Computed values

At the PBE level, cubic manganese palladium nitride (Mn₃PdN) (Pm-3m, #221) (in the Mn₃NiN lattice) shows a density of states within about 0.2 eV of the Fermi level of 1.053 states/eV per atom, a largest spin moment on one atom of 0.000 μB and a spin polarisation near the Fermi level of 24.69 %.

At the PBE level, monoclinic tantalum niobium nitride (TaNb₂N₃) (Cm, #8) shows a density of states within about 0.2 eV of the Fermi level of 0.081 states/eV per atom.

At the r²SCAN level, trigonal hafnium niobium oxide (Hf₂NbO₆) (P-3m1, #164) (-1.5% isotropic strain within the (0001) plane) shows a density of states within about 0.2 eV of the Fermi level of 0.610 states/eV per atom, an energy relative to the unstrained cell of 4.441 meV/atom and a mean in-plane stress, positive in tension of -4.875 GPa.

At the LDA level, TiNbCN (R3m) shows a density of states within about 0.2 eV of the Fermi level of 0.338 states/eV per atom and a mean Fermi velocity of 6.382 10⁵ m/s.

According to LDA, Sn2Zn3SSe4 (Cm) has a density of states within about 0.2 eV of the Fermi level of 0.162 states/eV per atom.

At the revPBE level, face-centered cubic Au shows a density of states within about 0.2 eV of the Fermi level of 0.295 states/eV per atom, a mean Fermi velocity of 13.26 10⁵ m/s, a shear modulus (Hill average) of 17.48 GPa, a Young's modulus (Hill average) of 50.11 GPa, an elastic constant C11 of 138.8 GPa and an elastic constant C12 of 118.0 GPa. Experiment gives it a shear modulus of 27.8 GPa (298 K), a Young's modulus of 80 GPa, a C11 of 192.44 GPa (single crystal, 296.5 K) and a C12 of 157 GPa (fcc, single crystal, 298 K).

According to r²SCAN, W2C (P-31m) has a density of states within about 0.2 eV of the Fermi level of 0.535 states/eV per atom.

At the PBE level, a sheet of HfVS4 shows a density of states within about 0.2 eV of the Fermi level of 0.444 states/eV per atom, a spin polarisation near the Fermi level of 87.39 % and a largest spin moment on one atom of 1.025 μB.

According to LDA, cubic Sn₄Ge₃C (P-43m, #215) (remark: doubtful) has a density of states within about 0.2 eV of the Fermi level of 0.123 states/eV per atom.

According to PBE, tetragonal lanthanum nickel silicide (LaNiSi) (I4₁md, #109) (-3% isotropic strain within the (001) plane) has a density of states within about 0.2 eV of the Fermi level of 0.749 states/eV per atom.

At the GFN1-xTB (tight binding) level, SnSi3CGe3 (Cm) (+1.5% biaxial strain in the (010) plane, other dimensions held) shows a density of states within about 0.2 eV of the Fermi level of 0.118 states/eV per atom, an energy relative to the unstrained cell of 5.010 meV/atom and a mean in-plane stress, positive in tension of 2.521 GPa.

At the LDA level, WMoBi2Cl2 (P-6m2) shows a density of states within about 0.2 eV of the Fermi level of 1.060 states/eV per atom and a largest spin moment on one atom of 0.000 μB.

At the r²SCAN level, tetragonal ZrAlCN (P4/mmm, #123) shows a density of states within about 0.2 eV of the Fermi level of 0.225 states/eV per atom.

According to PBE+D3(BJ), trigonal HfSeTe (P3m1, #156) (under uniaxial strain of +3% in the [1-100] direction, other dimensions fixed) has a density of states within about 0.2 eV of the Fermi level of 0.172 states/eV per atom, a mean Fermi velocity of 3.677 10⁵ m/s, an energy relative to the unstrained cell of 6.089 meV/atom and a uniaxial stress, positive in tension of 2.530 GPa.

According to PBE, trigonal Ga₃NPAs (P3m1, #156) (+2.4% isotropic strain within the (11-20) plane) has a density of states within about 0.2 eV of the Fermi level of 0.089 states/eV per atom, an energy relative to the unstrained cell of 9.410 meV/atom and a mean in-plane stress, positive in tension of 3.246 GPa.

At the LDA level, rhombohedral TiVCN (R3m, #160) (-1.5% axial strain in the [0001] direction) shows a density of states within about 0.2 eV of the Fermi level of 0.407 states/eV per atom, a mean Fermi velocity of 4.524 10⁵ m/s, an energy relative to the unstrained cell of 3.187 meV/atom and a uniaxial stress, positive in tension of -7.595 GPa.